First-principles data

GGA-PBEsol predicts that substitutional indium on the magnesium site (site 2 of 2) in orthorhombic Mg3ZnSe4 in Cmmm (1/12 substitution) has an a of 7.685 Å, a cell parameter along the b axis of 10.89 Å, a c of 3.834 Å, an average distance from the impurity site to the 6 nearest atoms of 2.763 Å and a relative change in volume per atom of 1.379 %.
PBE+D3(BJ) predicts that substitutional chlorine on the sulfur site (site 2 of 4) in trigonal InGa3S4 in P3m1 (1/16 substitution) has an a of 3.647 Å, a c of 15.96 Å, an average distance from the impurity site to the 3 nearest atoms of 2.737 Å and a relative change in volume per atom of 0.395 %.